Calculated properties

DFT-r2SCAN gives SbGa2NAs2 (Imm2) an E_f of 0.05 eV per atom.
PET-OMat-S+D3(BJ) (machine-learned potential) gives HgMgTe6Zn4 (P3m1) an E_f of -0.39 eV per atom.
SCAN predicts that AlMoN3Zr (I4mm) (remark: doubtful: it includes the strain energy of another functional's geometry) has an E_f of -1.15 eV per atom.
DFT-PBEsol predicts that CaCl6In (Fm-3m) has an E_f of -1.30 eV per atom.
BEEF-vdW gives Fe5Pt3 (P4/mmm) (remark: doubtful: it includes the strain energy of another functional's geometry) an E_f of -0.11 eV per atom.
DFT-r2SCAN predicts that Cd2GeP2Sb2Sn (C2) has an E_f of -0.06 eV per atom.
DFT-HSE06 predicts that MgN2Zr (I41/amd) (remark: doubtful: it includes the strain energy of another functional's geometry) has an E_f of -1.54 eV per atom.
DFT-PBEsol gives Ga3S4 (C2/m) an E_f of -0.55 eV per atom.
r2SCAN+rVV10 gives SSe7Sn3Ti (Cm) an E_f of -0.65 eV per atom.
vdW-DF-C09 predicts that CrSe6W (P4/nmm) (remark: doubtful: it includes the strain energy of another functional's geometry) has an E_f of 0.35 eV per atom.
TM predicts that AuCs2K3O2Te (P-4m2) has an E_f of -1.03 eV per atom.
DFT (LDA) predicts that AlCuPt3Ti (Amm2) (remark: doubtful: it includes the strain energy of another functional's geometry) has an E_f of -0.68 eV per atom.